First-principles data

crystal, space group, case, method, remark, result
NiCO5, P1, ↑↓↑↓ spin order, PBE0, -, net magnetization 0.00 μ_B/atom
ScLuSi2, Amm2, -, r²SCAN, -, E_f -0.87 eV/atom
AgMg2BaSi, I4mm, "(001) biaxial strain, ε = +2%", r²SCAN, -, unit-cell parameter a 4.668 angstrom; c 11.77 angstrom; D_calc 4.167 g cm⁻³; mean nearest-neighbour (NN) spacing 2.876 angstrom; shortest Mg nearest-neighbour distance 2.788 angstrom; largest Mg–ligand distance in the first coordination shell 2.904 angstrom
Sc4AuAg2Cd, R-3m, +2% uniaxial strain along [0001], r²SCAN, -, DOS near E_F (about ±0.2 eV) 0.728 states/eV per atom; energy relative to the unstrained structure 3.385 meV per atom; uniaxial stress (tension positive) 2.553 GPa
Ni3Ti3Ge2Si, Imm2, with the lattice vectors of Ti3Pt3Ge2Si, GGA-PBEsol, doubtful, electron effective mass m* 1.00 mₑ
Zn6SSe4Te, P3m1, -, DFT-LDA, -, electron effective mass m* 0.10 mₑ
AlV3, P4/mmm, -, N12, -, incompressibility 178 GPa
Re2V, Fd-3m, -, r²SCAN, doubtful, cell volume per atom 15.7 A^3/atom
Ti5ZrC4, P3m1, -, GGA-PBEsol, -, cell volume per atom 12.6 A^3/atom
GaCsSe2, Immm, at a pressure of 8 GPa, GGA-PBEsol, -, onset energy of strong light absorption (abs. coeff. 10/μm) 2.636 eV; reflectance (589 nm) 25.91 %; refractive index at a wavelength of 589 nm 3.073; imaginary refractive index (589 nm) 0.039; refractive index at a wavelength of 193 nm 2.053; imaginary refractive index (193 nm) 2.258
Sn4AgAu, Imma, -, PET-OMat-S (machine-learned potential), doubtful: it relaxed to a cell whose proportions differ from the given one's by over 8%, cell volume per atom 26.1 A^3/atom
Pt7Rh2, P-31m, -, DFT-LDA, -, DOS near E_F (about ±0.2 eV) 1.838 states/eV per atom